Calculated properties

L12 Au<sub>3</sub>Cu; SevenNet-l3i5 (machine-learned potential); bulk modulus: 136 GPa
RbLaCrO4 (Pbcm); PBE+U; formation energy: -2.67 eV per atom
YScAlN3 (I4mm); LDA; volume: 11.4 Å³ per atom
wurtzite magnesium telluride; GGA-PBEsol; computed band gap: 2.39 eV [measured: band gap = 3.49 eV (β, wurtzite, direct)]
fcc hafnium metal; optB88-vdW; density of states within about 0.2 eV of the Fermi level: 1.481 states/eV per atom; mean Fermi velocity: 4.718 10⁵ m/s
CN<sub>4</sub>Zr<sub>5</sub> (R-3m); PET-OMat-S (machine-learned potential); volume: 12.3 Å³ per atom
ordered WSe<sub>1.75</sub>S<sub>0.25</sub> (Cm), -2% isotropic strain within the (001) plane; GFN1-xTB (tight binding); hole mass (harmonic mean over directions): 0.772 m_e; energy relative to the unstrained cell: 6.923 meV/atom; mean in-plane stress, positive in tension: -3.220 GPa
1T-stannic selenide, under +5.4% shear between [1-100] and [0001]; rev-vdW-DF2 (remark: doubtful: the gap is so narrow that the bands may be inverted); mean electron effective mass: 0.26 electron masses [measured: SnSe2 (P-3m1): electron mass = 0.4 m_e (single crystal, effective mass, n-type, uncertainty 0.2)]
fcc titanium, +3% isotropic strain within the (110) plane; GGA-PBEsol; density of states within about 0.2 eV of the Fermi level: 1.716 states/eV per atom; mean Fermi velocity: 3.391 10⁵ m/s; energy relative to the unstrained cell: 14.65 meV/atom; mean in-plane stress, positive in tension: 5.241 GPa
YSc2Al2N5 (R3m); MACE-MPA-0 (machine-learned potential); elastic constant C44: 122.5 GPa; Poisson's ratio (Hill average): 0.245; longitudinal speed of sound in a polycrystal: 8.833 km/s; transverse speed of sound in a polycrystal: 5.130 km/s; elastic Debye temperature: 763.9 K
aluminum orthoniobate (P-4m2); B3LYP; computed smallest direct gap: 3.814 eV
Pt2Ni2GeSi (Cm); GGA-PBEsol; formation energy: -0.47 eV per atom